DFT results

free-standing ZrO₂ slab (parent phase: polar orthorhombic Pca21, orientation: (100), cation layers: 6), polar axis ∥ c, biaxial strain ε = -1.5%, uncapped; r²SCAN+rVV10 (remark: not checked against measurements); spacing between cation layers 1 and 2 (counted from the surface, mean of both faces): 2.705 Å; spacing between cation layers 2 and 3 (counted from the surface, mean of both faces): 2.689 Å; spacing between cation layers 3 and 4 (counted from the surface, mean of both faces): 2.680 Å
a free-standing (001) film of 6 cation layers cut from polar orthorhombic (Pca21) Hf0.5Zr0.5O2, polar axis c, Hf and Zr in alternate planes, with 2 HCl taken up on each face per 26 Å² cell, faces named by its polarization as cut; r²SCAN+rVV10 (remark: not checked against measurements; the film left that phase as it relaxed, and what it became depends on the search); spacing between cation layers 1 and 2 (counted from the polarization's positive face): 2.320 Å; spacing between cation layers 2 and 3 (counted from the polarization's positive face): 2.705 Å; spacing between cation layers 3 and 4 (counted from the polarization's positive face): 2.343 Å; spacing between cation layers 4 and 5 (counted from the polarization's positive face): 2.705 Å; spacing between cation layers 5 and 6 (counted from the polarization's positive face): 2.320 Å
free-standing HfO₂ slab (parent phase: polar orthorhombic Pca21, orientation: (111), cation layers: 5), c-axis polarization, 1 HF added to each side of the slab, in-plane cell area 45 Å²; r²SCAN+rVV10 (remark: not checked against measurements); spacing between cation layers 1 and 2 (counted from the polarization's positive face): 2.949 Å; spacing between cation layers 2 and 3 (counted from the polarization's positive face): 2.961 Å; spacing between cation layers 3 and 4 (counted from the polarization's positive face): 2.967 Å; spacing between cation layers 4 and 5 (counted from the polarization's positive face): 2.947 Å